According to DD-PBE0 on HSE06 geometries, the B_Si–C_i complex in silicon (charge 0, spin 1/2, about C2v symmetry, nucleus: Si with 4 Si at 2.34 to 2.36 Å, 4.55 Å from the atom with the most spin, mean of 4 alike) (remark: the isotropic part lacks core polarization) has an isotropic ²⁹Si hyperfine coupling a of -2.99 MHz and an axial ²⁹Si hyperfine coupling b (A∥ = a + 2b) of -1.16 MHz. According to HSE06 hybrid DFT, the B_C–B_C complex in 4H-silicon carbide (4H polytype, charge +1, spin 1/2, on the quasi-cubic site of C and the quasi-cubic site of C, about C1 symmetry, nucleus: Si with 3 C at 1.88 to 1.89 Å and 1 B at 1.97 Å, 1.97 Å from the atom with the most spin) (remark: probably depends on the cell's size; the isotropic part lacks core polarization) has an isotropic ²⁹Si hyperfine coupling a of 15.0 MHz and an axial ²⁹Si hyperfine coupling b (A∥ = a + 2b) of -6.83 MHz. At the DD-PBE0 on HSE06 geometries level, a vacancy of O next to a vacancy of Si in alpha-quartz SiO2 [P3221] (charge +1, spin 1/2, about C1 symmetry, nucleus: Si with 4 O at 1.60 to 1.64 Å, 4.33 Å from the atom with the most spin) (remark: this charge is never the stable one; the isotropic part lacks core polarization) shows an isotropic ²⁹Si hyperfine coupling a of 1.21 MHz and an axial ²⁹Si hyperfine coupling b (A∥ = a + 2b) of -0.27 MHz. At the HSE06 hybrid DFT level, the Ge_Si–O_N complex in β-silicon nitride [P63/m] (charge 0, spin 1/2, on the N site with 3 Si at a mean 1.73 Å, about Cs symmetry, nucleus: Si with 4 N at 1.71 to 1.76 Å, 2.78 Å from the atom with the most spin, mean of 2 alike) (remark: this charge is never the stable one; the isotropic part lacks core polarization) shows an isotropic ²⁹Si hyperfine coupling a of -0.89 MHz and an axial ²⁹Si hyperfine coupling b (A∥ = a + 2b) of -1.10 MHz.